{"formula": "SiH2Br2 + AlH3 → SiH3Br + AlH2Br ligand-exchange transition state in the gas phase", "case": "on the singlet surface", "xc": "ωB97X-D3(BJ)", "Si-Br distance (breaking bond) [angstrom]": 2.55, "Mayer bond order of the breaking Si–Br bond": 0.59, "Al-H distance (breaking bond) [angstrom]": 1.70, "Mayer bond order of the breaking Al–H bond": 0.40, "length of the forming Si–H bond [angstrom]": 1.64, "Mayer bond order of the forming Si-H bond": 0.52}
{"formula": "exchange reaction SiBr4(g) + BCl3(g) → SiBr3Cl(g) + BBrCl2(g)", "xc": "ωB97X-D3(BJ)", "bond length r(Si–Br) (reactant 1, reacting bond) [angstrom]": 2.18, "Mayer's bond order for the reacting silicon-bromine bond in the first-listed reactant": 1.26, "Hirshfeld charge q_Si in reactant 1 [e]": 0.25, "B–Cl interatomic distance for the bond undergoing reaction in the second reactant [angstrom]": 1.74, "Mayer bond order (MBO) of the reactive B–Cl bond in the second reactant": 1.33, "net atomic charge of B in the second reactant from Hirshfeld analysis [e]": 0.16}